[r2SCAN meta-GGA] Al2Au2AgSc (P-3m1, no. 164): bulk modulus K = 114 GPa
[r²SCAN+U] Cu2GaCrO4 (P-3m1): bulk modulus K = 174 GPa
[r2SCAN meta-GGA] Cd2OS (I-42d, no. 122): bulk modulus K = 81 GPa
[r2SCAN meta-GGA] MoSi2-type PdTi2 (I4/mmm, no. 139): bulk modulus K = 152 GPa
[r²SCAN+rVV10] K3PoF (Pm-3m): bulk modulus K = 23 GPa
[r2SCAN meta-GGA] TiZr3Sb2 (Immm, no. 71): bulk modulus K = 116 GPa
[r2SCAN meta-GGA] Bi2YbO4Cl (P4/mmm, no. 123): bulk modulus K = 79 GPa
[r2SCAN meta-GGA] WPd6Ga (P4/mmm): bulk modulus K = 200 GPa
[r²SCAN+rVV10] I (Immm): bulk modulus K = 21 GPa; vs measured: I (Cmce): bulk modulus 8.37 GPa (298 K, isothermal)
[r²SCAN+rVV10] C16H20Gd2O20S2 (P-1, no. 2): bulk modulus K = 29 GPa
[r²SCAN+U] ordered inverse spinel MnMg2O4: bulk modulus K = 166 GPa
[r²SCAN+rVV10] C10H8CdN6S2 (Cmce): bulk modulus K = 15 GPa
[r2SCAN meta-GGA] Pd3NaO4 (Pm-3n, no. 223): bulk modulus K = 187 GPa
[r2SCAN meta-GGA] Y5Lu3O12 (P1, no. 1): bulk modulus K = 155 GPa
[r2SCAN meta-GGA] La3NiGe2 (Pnma): bulk modulus K = 56 GPa
[r2SCAN meta-GGA] CoFeHf4P2 (Pm, no. 6): bulk modulus K = 164 GPa
[r2SCAN meta-GGA] ScY7O12 (C2/c, no. 15): bulk modulus K = 151 GPa
[r2SCAN meta-GGA] Cu3IrCa2 (R-3m, no. 166): bulk modulus K = 100 GPa
[r2SCAN meta-GGA] HfMgO3 (R-3, no. 148): bulk modulus K = 161 GPa
[r2SCAN meta-GGA] PtCoW2 (I4/mmm, no. 139): bulk modulus K = 283 GPa
[r2SCAN meta-GGA] W2InAgO8 (P2/c, no. 13): bulk modulus K = 112 GPa
[r2SCAN meta-GGA] SnBeN2 (Pna2_1, no. 33): bulk modulus K = 169 GPa
[r²SCAN+rVV10] C18H14CuN8 (P-1, no. 2): bulk modulus K = 11 GPa
[r2SCAN meta-GGA] TiNbSnC (P63mc): bulk modulus K = 160 GPa